{"formula": "BiGa2Te4", "sg": "P4/nnc", "xc": "G0W0@r2SCAN (with r2SCAN's spin-orbit coupling added)", "calculated least direct gap by G0W0 with spin-orbit coupling [eV]": 1.60, "calculated excess of the least direct gap over the band gap by G0W0 with spin-orbit coupling [eV]": 0.18}
{"formula": "MgIn2O4", "sg": "Pnma", "xc": "r2SCAN, of the electrons alone, at long wavelengths", "birefringence": 0.035, "refractive index": 2.043}
{"formula": "InAsTe₃", "sg": "R3m", "xc": "HSE", "calculated band gap [eV]": 1.00}
{"formula": "Cr₃InZn₂S₈", "sg": "R3̄m", "xc": "r²SCAN", "volume [Å³ per atom]": 18.8}
{"formula": "InAl2N3", "sg": "Cmc21", "case": "gap: HSE06, wavelength: 589, thickness: 500", "xc": "an independent-particle absorption spectrum (r2SCAN, shifted to HSE06's gap)", "calculated height of the onset of absorption above the band gap [eV]": 0.05, "refractive index at 589 nm": 2.24, "birefringence at 589 nm": 0.034}
{"formula": "Al₃IrSc₃Si₂", "sg": "P6̄2m", "xc": "GGA-PBEsol", "formation energy [eV per atom]": -0.89}
{"formula": "AlZn₂Ta", "sg": "P4/mmm", "xc": "r²SCAN", "volume [Å³ per atom]": 14.9}
{"formula": "Cd₂K₂Ge₂O₇", "sg": "P3̄1m", "xc": "PBE0", "remark": "without LO-TO splitting", "highest zone-center phonon [cm⁻¹]": 894}
{"formula": "Sn₂Ti₆O", "sg": "I4/mmm", "case": "spin-unpolarized", "xc": "r²SCAN", "formation energy [eV per atom]": -0.88}
{"formula": "NiBF₅", "sg": "C2/c", "xc": "Boltzmann equation in r2SCAN+U", "mean width of the phonons, as a share of their frequency, in r2SCAN+U at 300 K [%]": 20.1}
{"formula": "Au₂SrO₄", "sg": "I4₁/a", "case": "temperature: 300, mass of: Sr, mass: 300.0", "xc": "Boltzmann equation in r2SCAN, with Sr's mass set to 300", "share of the lattice thermal conductivity that is tunnelling between modes at 300 K by the Boltzmann equation in r2SCAN, with one element's mass changed [%]": 1.75, "share of the heat-carrying phonons' scattering that is by four-phonon collisions at 300 K by the Boltzmann equation in r2SCAN, with one element's mass changed [%]": 5.9, "free path beyond which half of the heat is carried at 300 K by the Boltzmann equation in r2SCAN, with one element's mass changed [nm]": 80.3, "lattice thermal conductivity along a at 300 K by the Boltzmann equation in r2SCAN, with one element's mass changed [W/(m K)]": 9.48, "lattice thermal conductivity along b at 300 K by the Boltzmann equation in r2SCAN, with one element's mass changed [W/(m K)]": 9.48, "lattice thermal conductivity along c at 300 K by the Boltzmann equation in r2SCAN, with one element's mass changed [W/(m K)]": 11.57}
{"formula": "InPt₇Ge₂", "sg": "I4/mmm", "xc": "GGA-PBEsol", "logarithmic mean energy of the phonons that couple [meV]": 9.8, "product of λ and the phonons' mean square energy [meV²]": 53}